First-principles data

| Compound | Symmetry | Method | Result |
|---|---|---|---|
| Ti2MnCoPt2Ga2 | P-4m2 | r2SCAN | absorption of a small sphere in water (400 to 700 nm) 10 μm²/μm³; absorption of a small sphere in water (700 to 1350 nm) 4.3 μm²/μm³ |
| monoclinic SnGe(PO₄)₂ | C2/m, #12 | r2SCAN shifted to the HSE06 gap | refractive index at 589 nm (at 16° from a) 1.84; refractive index at 589 nm (along b) 1.85; refractive index at 589 nm (at 13° from c) 1.89 |